{"formula": "La2RhNi8Al", "sg": "Cmmm", "case": "neutral Ni vacancy (next to 1 Al, 3 La, 7 Ni and 1 Rh), 36-atom cell", "xc": "r2SCAN", "density of electronic states g(E) within roughly 0.4 eV on either side of the Fermi level [states/eV per atom]": 0.947}
{"formula": "hexagonal Ga3N2As", "sg": "P6_3mc", "case": "neutral Ga-site vacancy (next to 3 N), 48-atom cell", "xc": "PBEsol", "cell spin magnetic moment [μ_B]": 0.997, "maximum spin magnetic moment on a single atom [μ_B]": 0.081}
{"formula": "Ni8CuAu", "sg": "C2/m", "xc": "HSE06", "remark": "doubtful: the cell isn't fully relaxed", "density of electronic states g(E) within roughly 0.4 eV on either side of the Fermi level [states/eV per atom]": 0.326, "DOS spin polarization near EF [%]": -32.06, "maximum spin magnetic moment on a single atom [μ_B]": 0.988, "mixing enthalpy with respect to Immm Ni4Cu and Immm Ni4Au [meV/atom]": 13.83}
{"formula": "triclinic Cu2HgSiS2TeSe", "sg": "P1", "xc": "PET-OMat-S (machine-learned potential)", "mixing enthalpy with respect to C2 Cu2HgSiS2Se2 and C2 Cu2HgSiS2Te2 [meV/atom]": 4.577}
{"formula": "cubic USb", "sg": "Fm-3m", "case": "Zr incorporated on the U sublattice, 1 in 16", "xc": "r2SCAN", "density of electronic states g(E) within roughly 0.4 eV on either side of the Fermi level [states/eV per atom]": 1.057, "DOS spin polarization near EF [%]": 77.75, "cell spin magnetic moment [μ_B]": 43.5, "maximum spin magnetic moment on a single atom [μ_B]": 2.702}
{"formula": "MgMnPd14", "sg": "P4/mmm", "case": "neutral Pd vacancy (site 5 of 5), 32-atom cell", "xc": "r2SCAN", "mean outward relaxation of the nearest neighbours around the defect [Å]": -0.039, "largest displacement of a host atom [Å]": 0.074}
{"formula": "hexagonal Ta2W3C5", "sg": "P-6m2", "xc": "PBEsol", "elastic stiffness coefficient c33 [GPa]": 902.5, "elastic stiffness coefficient c44 [GPa]": 206.1, "Poisson's ratio from the Hill-averaged bulk and shear moduli": 0.244}
{"formula": "chalcopyrite CuBSe2", "xc": "r2SCAN", "cell parameter a [Å]": 5.286, "lattice constant c [Å]": 9.673}
{"formula": "orthorhombic NbV2C (010) surface", "sg": "Cmcm", "case": "13.2 Å film", "xc": "optB88-vdW", "remark": "doubtful: it includes the strain energy of another functional's geometry", "surface energy [J/m²]": 3.0}
{"formula": "monoclinic InAlS2", "sg": "C2/m", "xc": "r2SCAN", "cell parameter a [Å]": 10.61, "lattice parameter b [Å]": 5.791, "lattice constant c [Å]": 6.660}
{"formula": "Rb3KAg2P2", "sg": "Pm", "case": "neutral K-on-Rb antisite (site 1 of 3), 32-atom cell", "xc": "HISS", "calculated largest energy gap near the Fermi level [eV]": 1.975, "calculated E_LUMO − E_HOMO [eV]": 1.975}
{"formula": "orthorhombic Bi2SeO6 (110) surface", "sg": "Ccce", "case": "8.0 Å film", "xc": "LDA", "E_vac − E_CBM [eV]": 4.4}